Computed values

compound, system, theory, remark, bond dissociation energy at 0 K [eV]
gas-phase dissociation AlMe(NHMe) → AlMe + NHMe, -, ωB97M-V//ωB97X-D3(BJ), not checked against measurements, 2.51
dissociation of CF3SO3H into CF3SO3 and H in the gas phase, parent molecule: trifluoromethanesulfonic acid, B2GP-PLYP-D3(BJ)//ωB97X-D3(BJ), not checked against measurements, 4.63
dissociation of CH2FBr into CH2Br and F in the gas phase, -, CCSD(T)//ωB97X-D3(BJ), not checked against measurements, 4.64
gas-phase dissociation 4-FC6H4NH2 → C6H5FN (SMILES [NH]c1ccc(F)cc1) + H, parent molecule: 4-fluoroaniline, PBE0-D3(BJ)//ωB97X-D3(BJ), not checked against measurements, 3.72
Mn–S bond in gas-phase MnS, -, PBE0-D3(BJ)//ωB97X-D3(BJ), not checked against measurements, 3.23
gas-phase dissociation HfCl2(OEt) → HfCl(OEt) + Cl, -, B2GP-PLYP-D3(BJ)//ωB97X-D3(BJ), not checked against measurements; the spin-orbit correction may lower a closed shell slightly too much, 5.10
bond scission in a free InCl(OH)2 molecule to form InCl(OH) and OH, -, CCSD(T)//ωB97X-D3(BJ), not checked against measurements, 3.59
gas-phase dissociation NbO(OMe)2 → Nb(OMe)2 + O, -, CCSD(T)//ωB97X-D3(BJ), not checked against measurements; some of this molecule's thresholds have a large triples correction, 7.30
the gas-phase dissociation TaCl4(OCH2CF3) → TaCl3(OCH2CF3) + Cl, -, PBE0-D3(BJ)//ωB97X-D3(BJ), not checked against measurements, 3.87
gas-phase dissociation Rh(OMe) → Rh + OCH3, -, r2SCAN-D4//ωB97X-D3(BJ), not checked against measurements; a ground state's spin is unsure; an atom's spin-orbit lowering may be too small, 2.52
the gas-phase dissociation GeCl(NH2)2 → Ge(NH2)2 + Cl, -, B2GP-PLYP-D3(BJ)//ωB97X-D3(BJ), not checked against measurements, 1.99
the gas-phase dissociation BCl(PH3) → B(PH3) + Cl, -, CCSD(T)//ωB97X-D3(BJ), not checked against measurements; a ground state's spin is unsure; the neutral has a lower form, 4.83
dissociation of HfFCl into HfCl and F in the gas phase, -, ωB97M-V//ωB97X-D3(BJ), not checked against measurements, 6.81
gas-phase dissociation Ir(hfac)(cod) → Ir(hfac) + cod, "cod: 1,5-cyclooctadiene, hfac: hexafluoroacetylacetonato", PBE0-D3(BJ)//ωB97X-D3(BJ), not checked against measurements, 5.24
gas-phase dissociation In(allyl)Me2 → InMe2 + allyl, -, CCSD(T)//ωB97X-D3(BJ), not checked against measurements, 2.14
the gas-phase dissociation RuF3 → RuF2 + F, -, B2GP-PLYP-D3(BJ)//ωB97X-D3(BJ), not checked against measurements, 3.11